Calculated properties

According to r2SCAN+SOC, a neutral La vacancy defect (VLa) in tetragonal La2Au3GaAl4 intermetallic (P-4m2) (30-atom supercell) has a N(E) within ~0.4 eV of E_F of 0.436 states/eV per atom.

At the MVS level, UV2O6 (P-31m) (remark: doubtful) shows a N(E) within ~0.4 eV of E_F of 0.495 states/eV per atom, a spin polarization P close to the Fermi level of 97.99 % and a maximum atom-resolved spin moment of 1.348 μB.

At the WC level, a Sn-on-In substitution (SnIn) (site 2 of 2) in orthorhombic indium gallium antimonide (InGaSb2) (C222) (1 out of 9) (remark: doubtful: the cells may differ in a second way, such as a distortion that only some of them made, so their differences needn't come from the stated change) shows a N(E) within ~0.4 eV of E_F of 0.434 states/eV per atom.

At the GGA-PBEsol level, a Cu-on-Al substitution (CuAl) in hexagonal tantalum aluminum carbide (Ta4AlC3) (P6_3/mmc) (x_Cu = 16.7%) shows a N(E) within ~0.4 eV of E_F of 0.250 states/eV per atom.

At the r²SCAN level, a neutral Pd vacancy defect (Va_Pd) (site 5 of 5) in tetragonal Y3VPd12 intermetallic (P4/mmm) (32-atom supercell) shows a N(E) within ~0.4 eV of E_F of 0.469 states/eV per atom.

At the HSE level, hexagonal gadolinium silver germanide (GdAgGe) (P-62m) shows a N(E) within ~0.4 eV of E_F of 0.127 states/eV per atom, a spin polarization P close to the Fermi level of 6.58 % and a maximum atom-resolved spin moment of 7.089 μB.

According to AM05, substitutional Sb (SbW) in W (1 out of 32) has a N(E) within ~0.4 eV of E_F of 0.496 states/eV per atom.

At the GGA-PBEsol level, monoclinic Pd2Cu2In intermetallic (C2/m) shows a N(E) within ~0.4 eV of E_F of 0.368 states/eV per atom.